formula, symmetry, system, method, remark, result
carbon interstitial close to the amorphous HfO2/amorphous InGaZn4O7 interface, -, "1.1 Å into the amorphous InGaZn4O7 from interface 2, bonded to 3 O at charge +4, bonded to 1 In + 2 O at charge 0", r2SCAN, one site in one model; shallow levels aren't counted; its depth differs with its charge, stable charge q between the valence and conduction band edges of a-InGaZn4O7 4 e
ML WS2 atop polar ML α-In2Se3, -, "√7×√7 on 2×2 cells, rotated by 19°, the polar layer strained to fit, the polar layer's dipole away from WS2, which lies on its sixfold side", rev-vdW-DF2 with spin-orbit coupling, "not checked against measurements; rough, as the gap is nearly or fully closed", "VBM vs. top-side vacuum level at K (supercell, folded BZ) -5.730 eV; wavefunction weight on layer 1 from the bottom at the valence band edge Ev 0.00 %; wavefunction weight on layer 2 from the bottom at the valence band edge Ev 100 %; conduction-band minimum (CBM) at Γ in the folded zone, measured from the upper vacuum level -5.664 eV; wavefunction weight on layer 1 from the bottom at the conduction band edge Ec 75 %; wavefunction weight on layer 2 from the bottom at the conduction band edge Ec 25 %"
Hf(HCl)(NH2)Cp2Cl adsorbed on Hf/N-terminated HfN(100), -, -, rev-vdW-DF2, "an adsorbate's ring lies on the surface, and has nearly left its metal; some starts fell apart, so it may be short-lived", maximum Hf-C bond length within the adsorbate 2.56 Å; maximum Hf-H bond length within the adsorbate 2.12 Å; internal C-H bond length of the adsorbate 1.17 Å; maximum Hf-Cl bond length within the adsorbate 3.03 Å; internal Cl-H bond length of the adsorbate 1.31 Å; internal Hf-N bond length of the adsorbate 2.24 Å
interstitial O in amorphous InGaZnO4 of low density (5.53 g/cm³), -, "at a site where it rests at charge 0 as a peroxide ion, with O bonded to Zn at 1.89 Å, In at 2.10 Å, and O bonded to Ga at 1.88 Å, Zn at 2.13 Å", HSE06 (relaxed in HSE06), "a learned potential made the glass; not checked against measurements, and a related check on crystals missed; one site in one model", (0/-) acceptor level below the conduction band 1.01 eV; (0/2-) transition level above the valence band 1.38 eV; (0/-) acceptor level above the valence band 1.47 eV
surface reaction Rh(acac)(CO)2(ads) → Rh(CO)2(ads) + acac(ads) on Rh(100), -, acac: acetylacetonate, r2SCAN+rVV10//rev-vdW-DF2, the same calculation in rev-vdW-DF2 missed its lab check, "energy barrier for the surface reaction from the adsorbed initial state 1.09 eV; apparent activation barrier, referenced to the gas-phase reactant -3.78 eV"
a shorted capacitor of wurtzite Zn0.67Mg0.33O (0001) between Si-ended NiSi2(111) electrodes, -, "8 cation planes thick, ordered alloy with zigzag chains of the rarer cation, fluorite-type NiSi2 strained to fit the film, abrupt single-domain model, at the interface that the polarization points away from", r2SCAN+rVV10, not checked against measurements, O(film)–Si(electrode) contacts per unit interface area 8.6 per nm²; minimum O(film)–Si(electrode) interatomic distance d_min 1.77 Å; average contact length d_avg from oxygen in the film to silicon in the electrode 1.78 Å; Mg(film)–Si(electrode) contacts per unit interface area 3.7 per nm²; minimum Mg(film)–Si(electrode) interatomic distance d_min 2.86 Å; average contact length d_avg from magnesium in the film to silicon in the electrode 2.92 Å
pre-reactive complex of HN(CH3)2 and Co(acac)2 on the gas-phase protolysis path eliminating acacH to give Co(N(CH3)2)(acac), -, "quartet; Hacac: acetylacetone (enol), acac: acetylacetonate", ωB97X-D3(BJ), -, H–O separation for the bond created by the reaction 2.48 Å; Mayer bond order (MBO) of the H–O bond created during the reaction 0.00
hafnium(IV) silicate, "I4_1/amd, no. 141", "H interstitial defect adjacent to a La atom occupying a Hf lattice site, charge +2, spin 1, about C1 symmetry, nucleus: Hf with 8 O at 2.03 to 2.30 Å, 2.09 Å from the atom with the most spin", DD-PBE0 on HSE06 geometries, the defect's images may have set the spin's place, Voronoi atomic spin population ρ -0.013 electrons
V_Ge near the GeO2/Ge(001) interface, -, "3.5 Å into the Ge from interface 1, at a site bonded to 4 Ge", HSE06, one site in one model; this method missed its lab check, "Fermi contact coupling of 73Ge at the atom carrying the most spin, charge state -3 -187.6 MHz"
"2×1-reconstructed diamond(001) surface, otherwise fully H-terminated", -, "reaction NH3(g) → NH2* + H* (dissociative adsorption) at the two atoms of one dimer (bare C and bare C), 1.01 nm² cell", rev-vdW-DF2//r2SCAN+rVV10, not checked against measurements, "pre-reaction adsorption energy, negative when bound -0.21 eV; E(product) − E(separated reactants) -2.70 eV"
nucleophilic cleavage of the Si–O bond in Si(OH)3-OH by aqueous F⁻, -, "no further explicit waters, etchant at 1 mol/L, associative path", PBE0-D3(BJ)/SMD//B3LYP-D4, "this method missed its lab check; with so few waters the separated reactants lie too high, so the etchant seems too reactive", "complexation free energy at 25 °C (reactant complex minus separated reactants) -43.9 kJ mol⁻¹; relative Gibbs energy of TS1 (Si-F formation, 25 °C, separated reactants taken as zero) -20.5 kJ mol⁻¹; Gibbs free energy of the intermediate (adduct) relative to the separated reactants at 25 °C -43.2 kJ mol⁻¹; ΔG(separated reactants → TS2) for Si–O bond cleavage with transfer of hydrogen at 25 °C 15.1 kJ mol⁻¹; relative free energy of the product complex (PC) at 25 °C, with the sum of the isolated reactants set to zero -42.3 kJ mol⁻¹"
germanium, "Fd-3m, no. 227", "Ti dopant on the Ge lattice site at the Shockley partial with 90° between its line and Burgers vector, Burgers vector 1/6⟨112⟩, line along ⟨110⟩, glide plane (111), core structure: glide set, with the double-period reconstruction, one defect per 16.1 Å of line", r2SCAN, not checked against measurements, (0/-1) transition level above the bulk valence band maximum for the defect at the dislocation core 0.08 eV
amorphous phase of In-Ga-Zn-O with 2:1:2 cation stoichiometry, -, "O atom (bonded to 3 In and 1 Zn; 3.19 Å from the defect) at an O vacancy (charge 0; the missing O was bonded to 2 In and 1 Zn; nearest metals In at 1.7 Å, In at 1.9 Å, Zn at 2.0 Å, Zn at 2.9 Å and Ga at 3.6 Å)", r2SCAN, not checked against measurements; a learned potential made the glass; with the core hole its sign may differ, "initial-state O 1s core-level binding energy shift relative to the O average in the defect-free film -0.13 eV; O 1s binding energy shift in the initial-state approximation, relative to the same atom without the defect -0.04 eV"
α-cristobalite SiO2(101) at a single-silanol coverage of 4.9 groups/nm², -, "etch step (*NH)SiF3 + HCl(g) → *NH2 + SiClF3(g) (HCl breaking the last Si-N back bond), 1.63 nm² cell", r2SCAN+rVV10, the reference surface relaxed to a lower form, "dipole moment change Δμz per cell (z pointing out of the surface, after minus before the step, any volatile product removed) 0.20 e Å"
"fluorinated monoclinic HfO2(-111), with 18.3 F per nm², then modified (O replaced by 2 F: 2.3 per nm²)", -, "recoil ejection of HfF4 from the surface, kick along the outward normal to the group HfF4 as a whole with ligands that it shared with its neighbours, which has 3 Hf-F and 2 F-Hf bonds to the surface and whose Hf lies 1.52 Å below the highest atom, 1.31 nm² cell at 0 K, one trajectory after a recoil of 10.42 eV", r2SCAN molecular dynamics, "may be off, as the trajectory didn't conserve energy well", normal kinetic energy of HfF4 at 20.04 fs 8.73 eV; normal kinetic energy of HfF4 at 41.04 fs 6.26 eV; normal kinetic energy of HfF4 at 65.04 fs 4.24 eV; normal kinetic energy of HfF4 at 98.04 fs 2.47 eV; normal kinetic energy of HfF4 at 142.74 fs 0.73 eV; normal kinetic energy of HfF4 at 211.75 fs 0.49 eV
amorphous ternary oxide containing gallium and zinc in a mole ratio of 2 to 1, -, "O atom (bonded to 1 Ga and 3 Zn; 3.05 Å from the defect) at interstitial H (charge +1; as a hydroxyl; nearest metals Ga at 2.3 Å, Zn at 2.6 Å, Zn at 2.6 Å, Ga at 3.0 Å and Zn at 3.3 Å)", r2SCAN, such values missed their lab check; a learned potential made the glass, nuclear quadrupole coupling constant C_Q of ¹⁷O -1.18 MHz; EFG asymmetry parameter η 0.89